Calculated properties

NbVO5 (space group Cc) was studied in r2SCAN+U, an upper bound, where its potential well depth ΔE of the polar state equals 8.5 meV per atom and its polarization switching barrier equals 8.5 meV per atom.

Ca₉Sn₃O₂ (space group P-3m1, No. 164) was studied in DFT-HSE06, where its calculated E_gap equals 0.53 eV.

Within AMSET (r2SCAN's bands fitted to HSE06's, with spin-orbit coupling), perovskite NaSbO₃ (temperature: 300, bands: hse06, carriers: electrons, doping: 19) is found to have an AMSET thermopower at n = 10¹⁹ cm⁻³ and T = 300 K of -158 μV K⁻¹, a (S²σ)_max (n-type, T = 300 K, AMSET) of 3.5 μW/(cm K²), a (S²σ)_max along the best-performing axis (n-type, T = 300 K, AMSET) of 3.8 μW/(cm K²), an AMSET peak σS² along the most favourable axis divided by σS² along the least favourable axis at equal n-type doping and 300 K of 1.2 and a maximum figure of merit zT under electron doping at 300 K using an assumed lattice thermal conductivity of 0.09.

Within r2SCAN0, NaHoF₄ (space group I4/mcm, No. 140) is found to have a crystal density of 5.73 g/cc.

V₃OsN (space group Pm-3m, No. 221) was studied in r2SCAN, for the best-conducting or the mean polarisation (remark: above a zero of ε1 at 0.63 eV that is too damped to count), where its lowest plasmon excitation energy (polarization-averaged or polarized along the best-conducting direction) equals 12.41 eV.

K₃InBi₂ (space group Ibam, No. 72) was studied in r2SCAN+rVV10, where its calculated E_gap equals 0.60 eV.

Within DFT-r2SCAN, Li₂Cu₄GeSi (space group P4/mmm, No. 123) is found to have a minimum plasma energy over polarizations of 7.15 eV, a ratio of the second-largest to the largest principal plasma energy of 1, a solar absorption efficiency of a flat surface of 29 %, a visible light transmission (VLT) at 10 nm film thickness of 72 %, a plasmonic figure of merit −ε′/ε″ at 633 nm of 2.42 and a power reflection coefficient at 633 nm of 72 %.

Within r2SCAN+D4, Li₁₃I₁₇ (space group C2, No. 5) is found to have a static relative permittivity of 17.9.